amorphous SiO2 surface bearing 4.1 OH groups per nm², pentanenitrile adsorbed, A = 1.45 nm² per cell / r²SCAN+rVV10 (remark: not checked against measurements; one patch of a glass that a learned potential made; the slab has a lower form) / molecular adsorption energy (negative if bound) -1.25 eV
F⁻-mediated splitting of Si(CH3)2(NH2)-NHSiH3 (SiCN model cluster) at its Si–N bond under aqueous conditions, 3 additional explicit H₂O, etchant at 1 mol L⁻¹, associative reaction path / ωB97M-V/SMD//B3LYP-D4 (remark: this method missed its lab check) / electronic energy ΔE of the prereaction complex referenced to the free reactants -43.8 kJ/mol / Eel(TS1, Si-F formation) − Eel(separated reactants) 4.5 kJ/mol / ΔEel(separated reactants → intermediate adduct) -4.3 kJ/mol / electronic energy of TS2 (Si-N bond cleavage and H transfer) relative to the separated reactants 26.8 kJ/mol / electronic energy of the post-reaction complex with respect to the separated reactants -8.2 kJ/mol
reaction [MoO3(H3SiO4)]⁻(aq) ⇌ [MoO3(H2SiO4)]²⁻(aq) + H⁺(aq), ligand, in any protonation state: silicate / r²SCAN-D4/SMD//B3LYP-D4 with 12 explicit outer waters (remark: the same calculation in ωB97M-V/SMD missed its lab check; the method's mean absolute error on like measurements is 2.6 log units) / pK_a at 25 °C 8.6
amorphous InZnO_x (In/Zn = 2/1), O atom (bonded to 2 In and 2 Zn; to 2 In and 1 Zn without the defect; 3.75 Å from the defect) at interstitial H (charge -1; as a hydroxyl; nearest metals Zn at 2.6 Å, In at 2.7 Å, In at 2.8 Å, Zn at 2.9 Å and In at 3.1 Å) / HSE06 on r²SCAN geometries (remark: such values missed their lab check; a learned potential made the glass; it may ionize in a larger cell; metals trap two of the electrons, and in HSE06 such forms are almost never as stable as charge +1) / nuclear quadrupole coupling constant C_Q of ¹⁷O -2.17 MHz
a-InGaZnO4 (low density, 4.75 g/cc), O atom (bonded to 1 In and 3 Zn; 3.70 Å from the defect) at an O vacancy (charge 0; the missing O was bonded to 2 Ga and 1 Zn; nearest metals Ga at 2.1 Å, Ga at 2.4 Å, Zn at 2.6 Å, In at 3.6 Å and In at 3.6 Å) / HSE06 on r²SCAN geometries (remark: such values missed their lab check; a learned potential made the glass) / nuclear quadrupole coupling constant C_Q of ¹⁷O 3.86 MHz
amorphous SiO2 containing one OH for every six silicon atoms (simulated as Si36O75H6), reaction Si-OH + NH3 → Si-NH2 + H2O of one molecule with one Si-OH bond, at one Si–O–H site with a 114° angle, chosen for a low-energy product, scissile bond 1.62 Å, 4 O on the attacked Si, 1 H and 1 Si on the leaving O / PBE0-D3(BJ) on r²SCAN+rVV10 geometries (remark: barely checked against measurements; the glass is a bond-switching model; other bonds change too; probably about 0.2 eV too low, to judge by coupled cluster on molecules; the highest of 2 saddles; includes the molecule's move from another atom, where it may react more easily) / barrier to reaction from the molecule's energetically most favourable state beside the bond 1.69 eV
surface step cyclo[CH(SiI2)CHCHCHCH]* → (Cp)* + SiI2* on the Si-terminated C54-TiSi2(111) surface / harmonic transition-state theory on optB88-vdW//rev-vdW-DF2 (remark: the same calculation in rev-vdW-DF2 missed its lab check on barriers) / log10 of the forward rate constant in s⁻¹ at 200 °C 8.7 / log10 of the forward rate constant in s⁻¹ at 300 °C 9.4 / log10 of the forward rate constant in s⁻¹ at 400 °C 9.8
MgO (space group Fm-3m), Se on O's site, neutral, 1e20 defects/cm³ / HSE06 (partly with r²SCAN force constants) + T-matrix and Boltzmann transport (remark: the same calculation in r2SCAN missed its lab check) / relative reduction in κph (300 K) 31 % / added lattice thermal resistivity Δ(1/κL) at 300 K 8.1 m K/kW